{"compound": "tetragonal Sr2Fe2OSe2F2", "space_group": "I4/mmm, No. 139", "system": "under an applied pressure of 4 GPa", "method": "rVV10", "near-Fermi-level density of states (DOS, window half-width ≈ 0.2 eV) [states/eV per atom]": 0.495, "spin polarisation near the Fermi level [%]": -1.83, "maximum site-projected spin moment [μ_B]": 3.108}
{"compound": "A15 Nb3Sn", "system": "[001] axis strained uniaxially by -0.8%", "method": "r2SCAN+D3(BJ)-ATM", "near-Fermi-level density of states (DOS, window half-width ≈ 0.2 eV) [states/eV per atom]": 1.312, "elastic strain energy [meV per atom]": -0.154, "uniaxial tensile stress (negative in compression) [GPa]": -0.521}
{"compound": "SrPd7", "space_group": "Fm-3m", "system": "on the lattice of CaPd7", "method": "HSE12", "near-Fermi-level density of states (DOS, window half-width ≈ 0.2 eV) [states/eV per atom]": 0.803}
{"compound": "hexagonal PtPd", "space_group": "P-6m2, No. 187", "method": "TM", "near-Fermi-level density of states (DOS, window half-width ≈ 0.2 eV) [states/eV per atom]": 1.961, "⟨v_F⟩ [10⁵ m/s]": 2.910}
{"compound": "Nb4Li3", "space_group": "P6/mmm", "method": "HSE06", "remark": "doubtful", "near-Fermi-level density of states (DOS, window half-width ≈ 0.2 eV) [states/eV per atom]": 0.794}
{"compound": "Pt6InGe", "space_group": "P4/mmm", "method": "PBEsol", "near-Fermi-level density of states (DOS, window half-width ≈ 0.2 eV) [states/eV per atom]": 0.516, "G_H [GPa]": 69.85, "E_Hill [GPa]": 190.7, "c11 [GPa]": 302.5, "c12 [GPa]": 210.9, "c13 [GPa]": 193.3}
{"compound": "Heusler MgPd2In", "system": "fixed TiPd2In cell", "method": "r2SCAN", "near-Fermi-level density of states (DOS, window half-width ≈ 0.2 eV) [states/eV per atom]": 0.355, "⟨v_F⟩ [10⁵ m/s]": 10.18}
{"compound": "orthorhombic LaYAg2", "space_group": "Amm2, No. 38", "method": "HISS", "near-Fermi-level density of states (DOS, window half-width ≈ 0.2 eV) [states/eV per atom]": 0.769, "⟨v_F⟩ [10⁵ m/s]": 3.455}
{"compound": "moncheite (PtTe2)", "system": "biaxial ε_∥ = -2.4%, (0001) plane", "method": "HSE06", "near-Fermi-level density of states (DOS, window half-width ≈ 0.2 eV) [states/eV per atom]": 0.266, "⟨v_F⟩ [10⁵ m/s]": 4.285, "elastic strain energy [meV per atom]": 13.89, "average in-plane normal stress (+ tensile, − compressive) [GPa]": -2.808}
{"compound": "cubic TiTaCr4", "space_group": "F-43m, No. 216", "system": "biaxial ε_∥ = -2%, (110) plane", "method": "PBEsol", "near-Fermi-level density of states (DOS, window half-width ≈ 0.2 eV) [states/eV per atom]": 0.635, "elastic strain energy [meV per atom]": 12.31, "average in-plane normal stress (+ tensile, − compressive) [GPa]": -7.596}
{"compound": "orthorhombic PtAgCuAl3", "space_group": "Pmm2, No. 25", "method": "HSE06", "near-Fermi-level density of states (DOS, window half-width ≈ 0.2 eV) [states/eV per atom]": 0.313}
{"compound": "cubic Ti3Sn", "space_group": "Pm-3n, No. 223", "method": "r2SCAN", "near-Fermi-level density of states (DOS, window half-width ≈ 0.2 eV) [states/eV per atom]": 1.594, "G_H [GPa]": 36.36, "E_Hill [GPa]": 99.20, "c11 [GPa]": 213.8, "c12 [GPa]": 75.82, "c44 [GPa]": 22.98}
{"compound": "rhombohedral InAlSe3", "space_group": "R32, No. 155", "method": "LDA", "near-Fermi-level density of states (DOS, window half-width ≈ 0.2 eV) [states/eV per atom]": 0.077}
{"compound": "tetragonal NiBiIn4", "space_group": "P4/mmm, No. 123", "method": "r2SCAN+rVV10", "near-Fermi-level density of states (DOS, window half-width ≈ 0.2 eV) [states/eV per atom]": 0.394}
{"compound": "orthorhombic Pt3Cu", "space_group": "Cmmm, No. 65", "method": "r2SCAN-L", "near-Fermi-level density of states (DOS, window half-width ≈ 0.2 eV) [states/eV per atom]": 0.878, "⟨v_F⟩ [10⁵ m/s]": 4.759}
{"compound": "tetragonal AuAg2In", "space_group": "P4/mmm, No. 123", "method": "LAK", "near-Fermi-level density of states (DOS, window half-width ≈ 0.2 eV) [states/eV per atom]": 0.268, "⟨v_F⟩ [10⁵ m/s]": 12.70}